| Crystal | System | Functional | Remark | Orders of magnitude in uptake-rate ratio, TiN(100) over Al2O3, at 150 °C | Orders of magnitude in uptake-rate ratio, TiN(100) over Al2O3, at 250 °C | Orders of magnitude in uptake-rate ratio, TiN(100) over Al2O3, at 350 °C |
|---|---|---|---|---|---|---|
| clean TiN(100) vs. a-Al2O3 with 7.2 OH/nm² | initial uptake of bis(cyclopentadienyl)dihydridomolybdenum after the inhibitor aniline (100 Pa; a layer with a one-molecule gap in each cell wherever it stays), precursor at 10 Pa | transition-state theory on rev-vdW-DF2//r2SCAN+rVV10 (no better than guessing on published processes) | this method missed its lab check on sticking probabilities; first steps on ideal surfaces, not a film's selectivity; one patch of a glass that a learned potential made; the slab has a lower form; this approach missed its lab check on selectivity; uptake on TiN(100) is rough | -31.2 | -25.2 | -21.2 |